Calculated properties

Calculations on the silver lead neptunium oxide Ag2Pb2NpO6 (#12) with r2SCAN+U yield a V/N of 20.2 Å3/atom.
With r²SCAN, we obtain for the copper nickel manganese selenide CuNiMnSe4 (#74) a V/N of 19.3 Å3/atom.
With r2SCAN+rVV10, we obtain for La6Sb3As2Te (C2/m) a V/N of 32.8 Å3/atom.
Calculations on Ca10P6O24S (#147) with r²SCAN yield a V/N of 12.9 Å3/atom.
Calculations on Ba4SbIBr2 (#10) with r2SCAN+rVV10 yield a V/N of 39.3 Å3/atom.
With r²SCAN, we obtain for the lead yttrium silver fluoride PbYAgF6 (#163) a V/N of 17.9 Å3/atom.
With r²SCAN, we obtain for the Sc-Pt-Cu compound Sc2PtCu (#225) a V/N of 17.3 Å3/atom.
With r2SCAN+rVV10, we obtain for C7H10Cl3NO4 (#144) a V/N of 10.6 Å3/atom.
With r2SCAN+rVV10, we obtain for La8SiBi5 (#82) a V/N of 33.2 Å3/atom.
With r²SCAN, we obtain for the strontium copper manganese sulfide SrCuMnS3 (#11) a V/N of 19.8 Å3/atom.
Calculations on the Mg-Ru-Zn compound Mg6RuZn12 (#148) with r²SCAN yield a V/N of 16.5 Å3/atom.
With r²SCAN, we obtain for Ti4CoBi2 (I4/mcm) a V/N of 19.4 Å3/atom.
Calculations on the potassium barium thorium telluride K2BaThTe4 (#10) with r2SCAN+rVV10 yield a V/N of 40.0 Å3/atom.
With r²SCAN, we obtain for the Cr-Ni-Pt compound CrNiPt2 (#47) a V/N of 13.7 Å3/atom.
Calculations on Pd6As2Se (#12) with r²SCAN yield a V/N of 16.3 Å3/atom.
With r²SCAN, we obtain for the lithium silver oxide LiAgO (#139) a V/N of 13.2 Å3/atom.